DFT results

| Formula | Case | Functional | Remark | Isotropic ³¹P hyperfine coupling a [MHz] | Axial ³¹P hyperfine coupling b (A∥ = a + 2b) [MHz] |
|---|---|---|---|---|---|
| InP | pair made of a Si atom occupying an In lattice site and a vacancy on the In sublattice, charge -1, spin 1/2, about C1 symmetry, nucleus: P with 4 In at 2.56 to 2.60 Å, 4.05 Å from the atom with the most spin | DD-PBE0 on HSE06 geometries | the isotropic part lacks core polarization | 30.8 | 16.2 |
| GaP | pair made of a Cd atom occupying a Ga lattice site and a Mg atom occupying a Ga lattice site, charge -1, spin 1/2, about Cs symmetry, nucleus: P with 3 Ga at 2.33 to 2.35 Å and 1 Mg at 2.48 Å, 3.89 Å from the atom with the most spin | DD-PBE0 on HSE06 geometries | the isotropic part lacks core polarization | 38.2 | 29.5 |